- Tl2NiC2O6 (R-3): PBE+U atomic volume 16.1 Å³ per atom
- ordered Sn0.25Si0.75 (R3m, #160), +3% (0001) biaxial strain: GFN1-xTB (tight binding) atomic volume 25.2 Å³ per atom
- A15 vanadium-gallium, spins antiparallel between neighbouring (111) planes: PBEsol atomic volume 13.2 Å³ per atom
- ordered Cd0.5Hg0.5Te (P-4m2, #115): PBEsol atomic volume 34.6 Å³ per atom
- ordered In1.5Ga0.5S3 (R3, #146): PBE atomic volume 21.8 Å³ per atom
- ordered InP0.875As0.125 (R3, #146), -3.6% uniaxial strain parallel to [0001]: PBEsol atomic volume 22.9 Å³ per atom
- ordered Zr0.25Hf0.75O2 (P-4m2, #115), at a pressure of 12 GPa: MACE-MPA-0 (machine-learned potential) atomic volume 13.5 Å³ per atom
- rocksalt tin arsenide: revTPSS atomic volume 23.5 Å³ per atom